Compound, System, Theory, Remark, Result
a-In–Ga–Zn–O with cation ratio In:Ga:Zn = 2:3:1, "O atom (bonded to 3 Ga and 1 Zn; to 1 In and 3 Ga without the defect; 2.65 Å from the defect) at interstitial H (charge -1; as H on metal; nearest metals Ga at 1.6 Å, In at 1.9 Å, Ga at 2.9 Å, In at 3.3 Å and Ga at 3.4 Å)", r²SCAN, "such values missed their lab check; a learned potential made the glass; usually not the lowest form at this charge; includes a lasting rearrangement of the glass; the sign means little, as η is near 1", ¹⁷O quadrupolar coupling constant C_Q -2.68 MHz; EFG tensor asymmetry 0.99
a-In–Ga–Zn–O with cation ratio In:Ga:Zn = 5:1:6, "O atom (bonded to 2 In and 1 Ga; 2.95 Å from the defect) at an O vacancy (charge +2; the missing O was bonded to 2 In and 2 Zn; nearest metals Zn at 2.2 Å, In at 2.2 Å, Zn at 2.6 Å, In at 2.6 Å and Ga at 3.3 Å)", LAK on r2SCAN geometries, such values missed their lab check; a learned potential made the glass, ¹⁷O quadrupolar coupling constant C_Q 4.70 MHz